compound & symmetry & case & method & remark & conduction-band effective mass [m0] & experiment \\
\hline
rhombohedral Ag2ScAlO4 & R-3m & - & DFT-PBEsol & - & 0.51 & - \\
rhombohedral MoAsF6 & R-3 & - & MGGAC & - & 0.95 & - \\
rhombohedral SnS2 & R-3m & under 1 GPa pressure & r²SCAN+D3(BJ) & - & 0.45 & - \\
trigonal Sr3Mg2Ag2Bi4 & P-3m1 & - & TASK & doubtful: the gap is so narrow that the bands may be inverted & 0.02 & - \\
ZnSe & R3m & - & optB88-vdW & - & 0.10 & ZnSe (zincblende, F-43m): electron mass 0.14 m_e \\
β-PbO & Pbcm & under 2 GPa pressure & rev-vdW-DF2 & - & 0.28 & - \\
trigonal Sr3Al3Si2SbO14 & P321 & - & TASK & - & 0.78 & - \\
monoclinic C4H9NO4Se & Pc & under 4.5 GPa pressure & r²SCAN+D3(BJ)-ATM & - & 1.89 & - \\
ZnSn3O4 & P4mm & - & DFT (LDA) & - & 0.54 & - \\
orthorhombic CdSnO2 & Pmm2 & - & r²SCAN+D3(BJ) & - & 0.27 & - \\
rhombohedral InGaZnO4 & R3m & -1.5% equibiaxial strain in (11-20) & BLYP & - & 0.17 & unstrained InGaZnO4 (amorphous): electron mass 0.34 m_e \\
LaScAl2O6 & P4/mmm & +2.25% shear strain between [100] and [001] & DFT-PBEsol & doubtful: the result may have an error that comes from the set-up or the analysis & 0.72 & - \\
trigonal YGaN2 & P3m1 & under 3 GPa pressure & mBJ & - & 0.24 & - \\
tetragonal GdHgAsO & P4/nmm & - & DFT-PBEsol & doubtful: the gap is so narrow that the bands may be inverted & 0.09 & - \\
triclinic C8H9NOS & P-1 & - & DFT (LDA) & doubtful & 3.47 & - \\
tetragonal RbMnSb & P4/nmm & - & SCAN & - & 0.21 & - \\
rhombohedral Zn6SnSSe6 & R3m & - & r²SCAN+rVV10 & - & 0.15 & - \\
monoclinic Cs2CaZn2S4 & C2/m & - & DFT-HSE06 & - & 0.29 & - \\
Ba3Ti2O7 & Imm2 & -3% biaxial strain in the (010) plane & DFT-PBEsol & doubtful: two programs disagree under PBEsol & 0.58 & - \\
tetragonal LuTaO4 & I4_1/a & - & DFT-r2SCAN & doubtful & 2.05 & - \\
tetragonal HfZrO4 & P-4m2 & - & rev-vdW-DF2 & - & 0.88 & - \\
trigonal Mg2Hg3ZnS6 & P3m1 & under 2 GPa pressure & mBJ & - & 0.25 & - \\
rhombohedral CsPbF3 & - & - & DFT (LDA) & - & 0.94 & - \\
triclinic C8H12S4 & P-1 & - & r²SCAN+D3(BJ)-ATM & doubtful & 2.48 & - \\
monoclinic CsKPH5 & Cm & - & TASK & doubtful & 2.56 & - \\
tetragonal Cs2ScI5 & P4/mmm & - & LAK & doubtful & 2.71 & - \\
orthorhombic WO3 & Pbcn & under 4 GPa pressure & r²SCAN+SOC & - & 0.44 & WO3 (P21/c) at ambient pressure: electron mass 0.9 m_e (298 K, approximate value) \\
TlHBr2 & I4/mcm & +1.5% shear strain between [110] and [001] & TASK & - & 0.40 & - \\
rhombohedral Cs2SrS2O8 & R-3m & - & MS0 & - & 0.48 & - \\
Pd2TeSeO6 & Cm & -1% uniaxial strain along [010] & mBEEF & - & 0.91 & - \\
orthorhombic Li2MgI4 & Cmmm & - & TM & - & 0.43 & - \\
MgGa2SnO6 & R3 & - & DFT-PBEsol & - & 0.24 & - \\